compound & system & method & remark & result \\
\hline
vacant O site near the junction of SiO2 with the (001) surface of Si & 0.0 Å into the Si from interface 1, total charge 0, reaction: Si-Si + HF → Si-F + H-Si & r2SCAN + transition-state theory with a kT/h prefactor & one path at one site in one model; an end point may not be fully relaxed; more than one step, with one saddle converged; the path dips below its start; the reactants have a lower arrangement; not checked against measurements & log10 kf (kf in s⁻¹, ZPE-corrected) at 125 °C -3.1; log10 kf (kf in s⁻¹, ZPE-corrected) at 400 °C 3.7 \\
non-defect O atom near the interface of a-InGaZn4O7 with an a-Al2O3 overlayer & 5.1 Å into the amorphous Al2O3 from interface 2, total charge +1, reaction: O-H → H on another O, sought towards the channel's middle & r2SCAN + transition-state theory with a kT/h prefactor & one path at one site in one model; not checked against measurements & log10 kf (kf in s⁻¹, ZPE-corrected) at 125 °C -5.9; log10 kf (kf in s⁻¹, ZPE-corrected) at 400 °C 2.0 \\
a Si dangling bond (backed by three O) near the interface of SiO2 on Si0.75Ge0.25(110) strained to Si & 4.3 Å into the amorphous SiO2 from interface 2, total charge +1, reaction: Si-H + H on an anion → bare Si + H2 & HSE06 + transition-state theory with a kT/h prefactor & one path at one site in one model; this method missed its lab check & log10 kf (kf in s⁻¹, ZPE-corrected) at 125 °C 2.8; log10 kf (kf in s⁻¹, ZPE-corrected) at 400 °C 7.1; decadic logarithm of the ZPVE-corrected rate constant of the reverse reaction in s⁻¹ at 125 °C 11.0; decadic logarithm of the ZPVE-corrected rate constant of the reverse reaction in s⁻¹ at 400 °C 12.0 \\
an O vacancy near the interface of amorphous HfO2 on amorphous Al2O3 & 0.1 Å into the amorphous Al2O3 from interface 1, total charge +1, reaction: H in the O vacancy → the vacancy + H on a nearby anion & r2SCAN + transition-state theory with a kT/h prefactor & one path at one site in one model; not checked against measurements & log10 kf (kf in s⁻¹, ZPE-corrected) at 125 °C -13.6; log10 kf (kf in s⁻¹, ZPE-corrected) at 400 °C -2.6 \\